DFT results

1. CsLaCdTe3 (space group Cmcm), (010) surface: r²SCAN+rVV10 surface formation energy 0.27 J/m^2
2. FeSbSe(001) surface (space group P21/c), non-spin-polarized: r²SCAN+rVV10 surface formation energy 1.26 J/m^2
3. Mn3Co4Ga(100) surface (space group I4/mmm): DFT-r2SCAN surface formation energy 2.22 J/m^2
4. Na2Ti2As2O(001) surface (space group I4/mmm): DFT-r2SCAN surface formation energy 0.28 J/m^2
5. Lu5In3 (space group P63/mcm), (10-12) surface: DFT-r2SCAN surface formation energy 1.08 J/m^2
6. Ga2BiSb(102) surface (space group I-42d): DFT-PBEsol surface formation energy 0.48 J/m^2
7. SrIn2S4 (strontium indium sulfide) (space group Fddd), (121)-oriented surface: DFT-r2SCAN surface formation energy 0.46 J/m^2
8. Mg2Ni5B4(001) surface (space group C2/m), non-spin-polarized: DFT-r2SCAN (remark: perhaps lowered by a distortion) surface formation energy 1.35 J/m^2
9. eta-carbide-type Ti4Ni2O(100) surface: DFT-r2SCAN surface formation energy 2.43 J/m^2
10. Hf3WN6(110) surface (space group Cmc21): DFT-r2SCAN surface formation energy 0.94 J/m^2
11. Li2RuO3 (lithium ruthenate) (space group C2/m), (021)-oriented surface: DFT-r2SCAN surface formation energy 1.23 J/m^2
12. Pr2CF2(0001) surface (space group P-3m1): r²SCAN+rVV10 surface formation energy 0.55 J/m^2
13. Y6BeSe5(010) surface (space group C2/m): DFT-r2SCAN surface formation energy 0.88 J/m^2
14. Nb8In(301) surface (space group I4/mmm): DFT-r2SCAN surface formation energy 2.12 J/m^2
15. SrPd2Sn2(013) surface (space group P21/m): DFT-r2SCAN surface formation energy 0.83 J/m^2
16. Tm4NiAl (space group F-43m), (331) surface, no spin: DFT-r2SCAN surface formation energy 1.34 J/m^2
17. Y4NCl5(001) surface (space group C2/m): r²SCAN+rVV10 surface formation energy 0.40 J/m^2
18. Hf3C2O(001) surface (space group C2/m): DFT-PBEsol surface formation energy 2.13 J/m^2
19. K2HfTe3(10-1) surface (space group C2/m): DFT-r2SCAN surface formation energy 0.18 J/m^2
20. LaMoO4(001) surface (space group I41/a): DFT-r2SCAN surface formation energy 0.73 J/m^2
21. MgAg5 (space group Cmmm), (111) surface: DFT-r2SCAN surface formation energy 1.04 J/m^2
22. CaMn2Bi2 (space group P-3m1), (10-10) surface: DFT-r2SCAN surface formation energy 0.72 J/m^2
23. HoY7O12 (space group I212121), (111) surface: DFT-r2SCAN surface formation energy 1.10 J/m^2
24. AgInGeS4(112) surface (space group I-4): r²SCAN+rVV10 surface formation energy 0.64 J/m^2